* indium gallium oxide (amorphous, 1 In per 5 Ga), O atom (bonded to 3 Ga; 2.68 Å from the defect) at an O vacancy with one H 2.9 Å away (charge -1; as H on metal; the missing O was bonded to 4 Ga; the metals nearest to the vacant site are Ga at 1.4 Å, Ga at 1.5 Å, Ga at 2.4 Å, Ga at 3.5 Å and Ga at 3.8 Å): HSE06 on r2SCAN geometries (remark: such values missed their lab check; a learned potential made the glass; metals trap two of the electrons, and in HSE06 such forms are almost never as stable as charge +1) quadrupole coupling C_Q of ¹⁷O 5.72 MHz
* gallium zinc oxide (amorphous, 5 Ga per 1 Zn), O atom (bonded to 3 Ga at 1.88 to 1.91 Å), non-defective cell, melt-quench realization 5: HSE06 on r2SCAN geometries (remark: such values missed their lab check; a learned potential made the glass) quadrupole coupling C_Q of ¹⁷O 6.32 MHz
* MgZnO2 (Pmc21) with Nb on 12.5% of the Zn sites (2.6×10²¹ cm⁻³), ordered alloy, periodic array of neutral dopants, at the undoped r2SCAN lattice, site symmetry m, no spin-orbit coupling: LAK on r2SCAN geometries (remark: not checked against measurements; the host is distorted throughout the cell; another form is close in energy, and other methods may prefer it) mean energy of the minority-spin Nb d level in the conduction band (above the valence band edge) 5.48 eV, bottom of the minority-spin Nb d level in the conduction band (above the valence band edge) 4.71 eV, top of the minority-spin Nb d level in the conduction band (above the valence band edge) 6.04 eV, filling of the minority-spin Nb d level in the conduction band 0.0 %, share on Nb of the minority-spin Nb d level in the conduction band 66 %
* beta-Si3N4, Pt_Si, charge state -2: r2SCAN (remark: such values missed their lab check; the ground state's spin is unsure) initial-state N 1s binding-energy shift from the perfect crystal (one atom 3.2 Å from the defect's centre) -0.84 eV, initial-state N 1s binding-energy shift from the perfect crystal (one atom 3.3 Å from the defect's centre) -0.90 eV
* cubic diamond (C), Ir_C, charge +1, atom: C with 3 C at 1.51 Å and 1 Ir at 1.83 Å, 1.8 Å from the defect: PBEsol ΔSCF on r2SCAN geometries (remark: such values missed their lab check; one k-point can split like atoms by about 0.3 eV) core-level C 1s binding-energy shift (relative to the perfect crystal) 0.48 eV
* ordered Hf0.5Zr0.5O2 (Pc, #7), S_O, polar orthorhombic phase, Hf and Zr in alternate (001) planes, charge +1, spin 1/2, on the O site with 2 Hf and 1 Zr at a mean 2.11 Å, about C1 symmetry, nucleus: O with 2 Zr at 2.14 to 2.28 Å and 2 Hf at 2.15 to 2.30 Å, 2.75 Å from the atom with the most spin: PBEsol on HSE06 geometries (remark: this charge is never the stable one) isotropic ¹⁷O hyperfine coupling a -12.0 MHz, axial ¹⁷O hyperfine coupling b (A∥ = a + 2b) -9.63 MHz, quadrupole coupling eQVzz/h of ¹⁷O 1.06 MHz, net spin on the atom (in its Voronoi cell) 0.063 electrons
* a single Ge adatom on Ag(111): PBEsol (remark: not checked against measurements) adsorption energy from the free atom (negative if bound) -3.325 eV
* α-cristobalite SiO2(101) surface with 4.9 single silanol groups per nm², adsorbed product of the step O-Ni(C5H5)* + H2S → O-Ni(SH)* + CpH (earlier: NiCp2 binds at O-H and loses Cp as CpH), areal coverage of 0.61 per square nanometer: r2SCAN on r2SCAN+rVV10 geometries (remark: the product may have lower forms) shift of the vacuum level by the adsorbate (relative to the adsorbate-free surface) -0.18 eV
* aqueous conversion of [Sc(H3SiO4)2(H2O)4]⁺ (octahedral, singlet, ligand bound by 2 O, protonated at O ×6) to [Sc(H3SiO4)2(H2O)5]⁺ (pentagonal bipyramidal, singlet, ligand bound by 2 O, protonated at O ×6), balanced by liquid water; ligand, in any protonation state: silicate: LC-ωPBE-D3(BJ)/SMD//B3LYP-D4 with no outer waters (remark: not checked against measurements) standard Gibbs energy change at 25 °C 24.3 kJ/mol
* H atom transfer from adsorbed N(CH3)3 to the Al-terminated NiAl(100) surface, leaving CH3N(CH2)CH3*: harmonic transition-state theory on rev-vdW-DF2 (remark: this method missed its lab check on barriers) log10 of the forward rate constant in s⁻¹ (200 °C) 2.6, log10 of the forward rate constant in s⁻¹ (300 °C) 4.4, log10 of the forward rate constant in s⁻¹ (400 °C) 5.6, log10 of the backward rate constant in s⁻¹ (300 °C, per site at unit coverages) -2.9, log10 of the reaction probability per collision from the gas (300 °C) -2.9
* hydroxylated anatase TiO2(001) slab with 4.7 terminally bound OH per nm² of surface, surface Ti atom (bonded to 6 O; 1.5 Å below the adsorbate-free surface's top heavy atom) beside intact adsorbed Si(nPr)Cl3, areal coverage of 0.78 per square nanometer: r2SCAN ΔSCF on r2SCAN+rVV10 geometries (remark: its lab check passed, but had no case like this; the real surface's full reconstruction is left out; its calibration, in a metal, may not carry over; less sure, as electrons probably drifted into a level that the hole pulls down; less sure for a transition metal in a compound) core-level Ti 2p3/2 binding energy (from the vacuum level of the adsorbate-free surface, calibrated to one measured line) 463.33 eV
* 2H-AlN, nearest-neighbor Ga_Al–V_Al pair, spin-polarized, total moment 3 μB at charge state 0 and 2 μB at charge state -1: r2SCAN (remark: this method missed its lab check) transition level above valence band (0/-1) 1.51 eV, transition level below conduction band (0/-1) 3.40 eV
* Ga vacancy near the interface of SiO2 on the polar faces of Al0.25Ga0.75N, 5.8 Å deep in Al0.25Ga0.75N, measured from interface 1 (metal-polar (0001) face of Al0.25Ga0.75N against SiO2), 4 N neighbours: HSE06 (remark: one site in one model; not converged with the cell's size; an unsure charge correction; this method missed its lab check) transition level above valence band of Al0.25Ga0.75N (-1/-2) 1.70 eV, transition level below conduction band of Al0.25Ga0.75N (-1/-2) 2.02 eV, transition level above valence band of amorphous SiO2 (-1/-2) 2.59 eV, transition level below conduction band of amorphous SiO2 (-1/-2) 4.88 eV, transition level above valence band of Al0.25Ga0.75N (-2/-3) 2.15 eV, transition level below conduction band of Al0.25Ga0.75N (-2/-3) 1.57 eV
* a shorted capacitor of polar (Pca21) Hf0.5Zr0.5O2 (001) between O-ended IrO2(100) electrodes, 8 cation planes thick, ordered alloy, rutile IrO2 strained to fit the film, abrupt single-domain model, polarization counted from cubic fluorite, with 1/2 O added and 1/2 H added for each outermost cation at its top interface, at the bottom electrode: RPBE on r2SCAN+rVV10 geometries (remark: the same calculation in r2SCAN+rVV10 missed its lab check; sensitive to spin; includes any change in the interface's bonding) change in the electron barrier on polarization switching (pointing away from the electrode minus toward it) 1.83 eV
* interstitial O near the Al2O3–GaAs(001) interface (Ga-terminated GaAs), 1.0 Å into the amorphous Al2O3 from interface 2, the lower cation-terminated (001) face of GaAs against Al2O3, bonded to 1 Al + 2 Ga at charge +2, bonded to 1 Al + 2 Ga at charge -2: HSE06 (remark: one site in one model; includes a wider rearrangement of the stack; the defect moves or rebonds away from this site; not converged with the cell's size; its depth differs with its charge; this method missed its lab check; includes rebonding) mass-weighted displacement ΔQ between the charge states (+2/0) 36.8 amu^½ Å
* gallium zinc oxide (amorphous, 1 Ga per 5 Zn), hydroxyl's O at interstitial H (charge +1): LAK with a full core hole on r2SCAN geometries (remark: such values missed their lab check; a learned potential made the glass; some sites include a lasting rearrangement of the glass) shift of the onset of the O K-edge absorption (relative to the same atom without the defect, mean over 28 sites) 1.74 eV, shift of the onset of the O K-edge absorption (relative to the same atom without the defect, lowest of 28 sites) 0.79 eV, shift of the onset of the O K-edge absorption (relative to the same atom without the defect, highest of 28 sites) 2.23 eV, scatter (1σ) of the shift of the onset of the O K-edge absorption (over 28 sites) 0.33 eV, shift of the onset of the O K-edge absorption (relative to the same atom without the defect, mean over the 5 sites where it's bonded to 1 Ga and 2 Zn) 1.51 eV, shift of the onset of the O K-edge absorption (relative to the same atom without the defect, mean over the 19 sites where it's bonded to 3 Zn) 1.77 eV